With RPBE on r2SCAN geometries, we obtain for vacancy-assisted Rh migration in Ti₂N (P4₂/mnm, tetragonal) (substitutional on the Ti site, paired with V_Ti) (remark: not checked against measurements; activation energies built on it missed their lab check) a migration barrier (in all three dimensions) of 2.16 eV and a top of the highest hop in which the guest moves (above the lowest guest-vacancy pair) of 1.89 eV.